DFT results

We ran SCAN+rVV10 on 1T-platinum disulphide (+3% (101̄0) biaxial strain, out-of-plane dimension fixed) and found that its strain energy is 15.59 meV per atom and its mean in-plane stress (negative in compression) is 3.688 GPa.
We ran PBEsol on AgAlS₂ (silver thioaluminate) (space group R3̄m, no. 166) (biaxial ε_∥ = +2%, (0001) plane) and found that its strain energy is 5.942 meV per atom and its mean in-plane stress (negative in compression) is 2.525 GPa.
We ran PBEsol on BiTeS (space group C2/m, no. 12) (uniaxial strain ε = +1.2% along [010]) and found that its strain energy is 0.533 meV per atom and its longitudinal stress in uniaxial tension (+) or compression (−) is 0.468 GPa.
When LiSrP (space group P6̄m2, no. 187) (biaxial ε_∥ = +1.2%, (112̄0) plane) is calculated with AM05, the strain energy is 2.135 meV per atom and the mean in-plane stress (negative in compression) is 1.181 GPa.